| Compound | Space group | Case | Functional | Remark | Result |
|---|---|---|---|---|---|
| initially bare Si(111), with adatoms and rest atoms (2×2), after adsorbing 7.8 Br per nm² | - | removal of one surface atom as SiBr(g), 1.53 nm² cell | HSE06//r²SCAN+rVV10 | not checked against measurements; a rebuilt layer, which a real surface needn't reach; an upper bound | minimum removal energy over the sites sampled, any ligands coming from the surface 4.14 eV |
| a-Al<sub>2</sub>O<sub>3</sub> (7.2 OH/nm²) | - | C atom (in a molecule with no bond to the surface; bonded to 2 F and 2 C; one of 4 alike) of intact adsorbed octafluorocyclobutane, coverage 0.90 per nm² | PBEsol ΔSCF on r²SCAN+rVV10 geometries | not checked against measurements; one small patch, and a learned potential made the glass; the surface is metastable, as it has a lower form; a bond of the surface opens | core-level C 1s binding-energy shift (relative to C bonded to 2 F and 2 C in gaseous C4F8) -0.96 eV |
| the reaction Mo((CH3)3CN)2(N(CH3)2)2* + H* → Mo((CH3)3CN)2(N(CH3)2)* + HN(CH3)2* on Si-terminated tetragonal MoSi2(112) precovered with 4.8 H per nm² | - | 1.65 nm² cell | harmonic transition-state theory on rev-vdW-DF2 | this method missed its lab check on clean surfaces' barriers; the surface itself rearranges; may be too fast, as any rise to the separated fragments isn't counted | log10 of the forward reaction rate per site in s⁻¹ at unit coverages and 200 °C 3.9; log10 of the forward reaction rate per site in s⁻¹ at unit coverages and 300 °C 5.7; log10 of the forward reaction rate per site in s⁻¹ at unit coverages and 400 °C 6.9 |
| cubic Al<sub>4</sub>Sb<sub>3</sub>As | P-43m, cubic | interstitial manganese (Mn<sub>i</sub>), an ordered alloy | r²SCAN+rVV10 | - | Q<sub>Bader</sub>(Mn), q = +2 0.84 e; Q<sub>Bader</sub>(Mn), q = +1 0.55 e |
| shorted FeCAP made of (001)-oriented Pca21 Hf<sub>0.5</sub>Zr<sub>0.5</sub>O<sub>2</sub> and W(110) electrodes | - | 8 cation planes thick, ordered alloy, bcc W strained to fit the film, abrupt single-domain model, polarization counted from cubic fluorite, with V in place of all the outermost cations and 1/2 O added for each outermost cation at its top interface, at the top electrode | LDA on r²SCAN+rVV10 geometries | the same calculation in r2SCAN+rVV10 missed its lab check; sensitive to spin; includes any change in the interface's bonding | Φ<sub>n</sub>(P away from electrode) − Φ<sub>n</sub>(P toward electrode) -0.43 eV |
| polar Pca2_1 Hf<sub>0.5</sub>Zr<sub>0.5</sub>O<sub>2</sub>(001) slab between two RuAl(110) electrodes held at the same potential | - | 8 cation planes thick, ordered alloy, CsCl-type RuAl strained to fit the film, abrupt single-domain model, polarization counted from cubic fluorite, with 1/2 O removed for each outermost cation at its top interface, polarized toward the top interface | TASK on r²SCAN+rVV10 geometries | not checked against measurements | E<sub>⊥</sub> in the film (normal to the film plane, negative if opposing P) -0.2 MV/cm |
| bare Ru(0001) | - | band of the C-H stretch of CH3 bonded to N (the 3rd highest in wavenumber of 4 such; 3 modes per cell) at the reacting site after the step Ti(NMe2)4 → Ti(NMe2)3* + NMe2*, 1.0 nm² cell | r²SCAN+rVV10 | such values missed their lab check in r2SCAN+rVV10; the product may have lower forms | intensity-weighted mean harmonic frequency 2856 cm^-1; anharmonic wavenumber estimated from a Morse potential 2712 cm^-1; harmonic wavenumber after deuteration (H → D) 2061 cm^-1 |
| orthorhombic RhSi | Pnma, orthorhombic | tantalum substituting for rhodium (Ta<sub>Rh</sub>), rich limits set by the pure elements or spontaneous vacancies, ignoring other compounds | optB86b-vdW on r²SCAN geometries | not checked against measurements; may not be converged with the cell's size | solution energy of Ta under Rh-rich conditions, relative to bulk Ta 1.90 eV; solution energy of Ta under Si-rich conditions, relative to bulk Ta 0.33 eV |
| gaseous TiEtCl | - | name: chloro(ethyl)titanium | G0W0@ωB97X-D3(BJ)//ωB97X-D3(BJ) | not checked against measurements | binding energy of occupied level 7, counted from the highest, with levels of like energy grouped 13.0 eV; binding energy of occupied level 8, counted from the highest, with levels of like energy grouped 13.7 eV; binding energy of occupied level 9, counted from the highest, with levels of like energy grouped 15.5 eV; binding energy of occupied level 10, counted from the highest, with levels of like energy grouped 16.0 eV; binding energy of occupied level 11, counted from the highest, with levels of like energy grouped 20.3 eV; binding energy of occupied level 12, counted from the highest, with levels of like energy grouped 23.4 eV |
| amorphous In-Ga-Zn oxide (In:Ga:Zn = 2:3:1) | - | O atom (bonded to 2 Ga and 1 Zn; 3.65 Å from the defect) at interstitial H (charge +1; as a hydroxyl; nearest metals Zn at 2.3 Å, Ga at 2.6 Å, In at 2.6 Å, In at 2.7 Å and Ga at 2.9 Å) | HSE06 on r²SCAN geometries | such values missed their lab check; a learned potential made the glass; the sign means little, as η is near 1 | ¹⁷O NMR quadrupolar coupling parameter C_Q -4.58 MHz |
| gas-phase ligand exchange between AlH(C<sub>2</sub>H<sub>5</sub>)<sub>2</sub> and BH<sub>3</sub> to form AlH<sub>2</sub>(C<sub>2</sub>H<sub>5</sub>) and BH<sub>2</sub>CH<sub>2</sub>CH<sub>3</sub> | - | - | collision theory for hard spheres 5 Å across | not checked against measurements; no saddle was found, and the real rate may be far lower; the pair may be trapped as a complex | upper-bound log₁₀[k<sub>∞</sub>(100 °C)/(cm³ molec⁻¹ s⁻¹)] -9.2; upper-bound log₁₀[k<sub>∞</sub>(200 °C)/(cm³ molec⁻¹ s⁻¹)] -9.1; upper-bound log₁₀[k<sub>∞</sub>(300 °C)/(cm³ molec⁻¹ s⁻¹)] -9.1; upper-bound log₁₀[k<sub>∞</sub>(400 °C)/(cm³ molec⁻¹ s⁻¹)] -9.1 |
| reaction of H<sub>3</sub>O⁺(aq) with the GeO<sub>2</sub> model cluster Ge(OH)<sub>3</sub>-OGe(OH)<sub>3</sub> that hydrolyzes the Ge–O bond | - | no further explicit waters, etchant at 1 mol/L, associative path | LC-ωPBE-D3(BJ)/SMD//B3LYP-D4 | this method missed its lab check; the change with temperature is unreliable; with so few waters the barrier may be far off | log10 of the Eyring rate constant per bond (s⁻¹) at 80 °C and 1 M etchant 3.2; log10 of the Eyring rate constant per bond (s⁻¹) at 160 °C and 1 M etchant 5.0 |